Computed values

formula & space group & system & theory & remark & result \\
\hline
molybdenum monocarbide & P6$_3$/mmc & - & DFT (LDA) & - & average DOS within approximately ±0.2 eV of the Fermi level 0.357 states/eV per atom \\
ordered Ta$_{0.5}$Nb$_{0.5}$MoP$_2$ & Pmm2 & - & DFT-r2SCAN & - & average DOS within approximately ±0.2 eV of the Fermi level 0.353 states/eV per atom \\
Sr$_2$ZrNbO$_6$ & I4/m & - & DFT-PBE & - & average DOS within approximately ±0.2 eV of the Fermi level 0.247 states/eV per atom \\
MgFeO$_3$ & R$\bar{3}$ & ε$_{biax}$ = +4.5% in the (0001) plane, all other strains zero & r²SCAN+rVV10 & - & average DOS within approximately ±0.2 eV of the Fermi level 0.731 states/eV per atom; spin polarization near E$_F$ 13.08 %; max. atomic spin moment m$_s$ 2.630 μB \\
WReS$_4$ & - & two-dimensional crystal, uniaxial strain of -1% parallel to the shortest primitive vector & DFT-r2SCAN & - & average DOS within approximately ±0.2 eV of the Fermi level 0.555 states/eV per atom; E(ε) − E(0) -0.098 meV per atom; σ$_{2D}$ (uniaxial, tensile positive) -0.091 N/m \\
PtPd$_2$Ni$_3$Si$_3$ & Pm & (001) plane strained biaxially by -2% & DFT-PBEsol & - & average DOS within approximately ±0.2 eV of the Fermi level 0.219 states/eV per atom \\
As2 Eu1 Ni1 Pd1 & P4/nmm & lattice parameters set to EuPdPtAs2 values & DFT-PBE & doubtful & average DOS within approximately ±0.2 eV of the Fermi level 1.136 states/eV per atom; spin polarization near E$_F$ 51.30 % \\
ordered In$_{0.5}$Al$_{0.5}$Sb & Pmm2 & - & DFT-PBEsol & - & average DOS within approximately ±0.2 eV of the Fermi level 0.424 states/eV per atom; mean Fermi speed 9.547 10⁵ m/s \\
argentous fluoride & Fm$\bar{3}$m & constrained to the NaF lattice & PW91 & doubtful & average DOS within approximately ±0.2 eV of the Fermi level 0.225 states/eV per atom \\
face-centered cubic gold & - & ε$_{biax}$ = +4.5% in the (001) plane, all other strains zero & DFT-PBEsol & - & average DOS within approximately ±0.2 eV of the Fermi level 0.312 states/eV per atom; mean Fermi speed 12.83 10⁵ m/s \\
WZr4C5 & R-3m & on the lattice of WTi4C5 & DFT-r2SCAN & - & average DOS within approximately ±0.2 eV of the Fermi level 0.219 states/eV per atom \\
MoCrTe$_6$ & Fm$\bar{3}$m & - & DFT (LDA) & - & average DOS within approximately ±0.2 eV of the Fermi level 1.377 states/eV per atom; spin polarization near E$_F$ 25.07 %; max. atomic spin moment m$_s$ 2.501 μB \\
WOS & Cmmm & [100] axis strained uniaxially by -1% & LAK & - & average DOS within approximately ±0.2 eV of the Fermi level 0.368 states/eV per atom \\
Laves phase RbBi$_2$ & - & constrained to the KBi$_2$ lattice & revPBE & doubtful & average DOS within approximately ±0.2 eV of the Fermi level 0.649 states/eV per atom \\
SnGe & F-43m & - & DFT-PBEsol & - & average DOS within approximately ±0.2 eV of the Fermi level 0.046 states/eV per atom; G$_H$ 30.85 GPa; Hill-averaged Young's modulus 77.40 GPa; ΔE (vs. P3m1 phase) -49.85 meV per atom; VRH Poisson's ratio 0.254; Vickers hardness H$_V$ from an empirical formula 4.658 GPa \\
TaNbCN & P3m1 & - & LDA (VWN) & - & average DOS within approximately ±0.2 eV of the Fermi level 0.610 states/eV per atom; mean Fermi speed 3.761 10⁵ m/s \\
PbSiBi$_2$ & R3m & constrained to the PbGeBi$_2$ lattice & PBE+D3(BJ) & doubtful: it relaxed to a cell whose proportions differ from the given one's by over 8% & average DOS within approximately ±0.2 eV of the Fermi level 0.583 states/eV per atom; mean Fermi speed 7.404 10⁵ m/s \\
NbWMo$_2$ & Fm$\bar{3}$m & - & DFT-r2SCAN & - & average DOS within approximately ±0.2 eV of the Fermi level 0.467 states/eV per atom; mean Fermi speed 7.301 10⁵ m/s \\
layered perovskite SRO214 & - & - & revPBE & - & average DOS within approximately ±0.2 eV of the Fermi level 0.495 states/eV per atom; spin polarization near E$_F$ 10.58 %; max. atomic spin moment m$_s$ 0.243 μB \\
SnNbS$_2$Se$_2$ & P3m1 & P = 4 GPa & PBE+D3(BJ) & - & average DOS within approximately ±0.2 eV of the Fermi level 0.481 states/eV per atom \\
SrLaSn$_2$O$_6$ & R32 & - & DFT-PBE & - & average DOS within approximately ±0.2 eV of the Fermi level 0.112 states/eV per atom \\
HfCoNiSi$_2$ & Cmme & - & SCAN & - & average DOS within approximately ±0.2 eV of the Fermi level 0.511 states/eV per atom \\
Ge$_5$Si$_2$C & P3m1 & (0001) plane strained biaxially by +0.5% & DFT (LDA) & - & average DOS within approximately ±0.2 eV of the Fermi level 0.081 states/eV per atom; E(ε) − E(0) 0.510 meV per atom; mean biaxial stress (tension positive) 0.996 GPa \\
vanadium aluminium carbide MAX phase & P6$_3$/mmc & ε$_{biax}$ = +2% in the (0001) plane, all other strains zero & SCAN & - & average DOS within approximately ±0.2 eV of the Fermi level 0.580 states/eV per atom \\